First-principles data

PBEsol+DMFT predicts that Fe5Al2Si (Fmmm) has a calculated bandgap energy of 0.00 eV. r2SCAN+D3(BJ) gives W2S3Se (R3m) (-3.6% biaxial strain in the (0001) plane) an a of 3.085 Å, a lattice parameter c of 76.84 Å, a density ρ of 8.538 g/cm³, an avg. NN distance r_NN of 2.404 Å, a smallest first-neighbour distance of selenium of 2.499 Å and a longest Se bond length in the first coordination shell of 2.500 Å. MACE-MPA-0 (machine-learned potential) gives PdCoSn6 (R-3) (remark: doubtful: the cell is unstable against strain in DFT) a single-crystal elastic constant C11 of 76.65 GPa, a single-crystal elastic constant C12 of 78.46 GPa, a single-crystal elastic constant C13 of 55.85 GPa, a single-crystal elastic constant C33 of 61.88 GPa and a single-crystal elastic constant C44 of -155.7 GPa. r²SCAN predicts that TiPt9Cu2 (I4/mmm) (ordered I4/mmm structure with 67% unlike-atom pairs) has a DOS within ~0.4 eV of E_F of 0.868 states/eV per atom and an energy relative to the P4/mmm ordering of 13.04 meV/atom.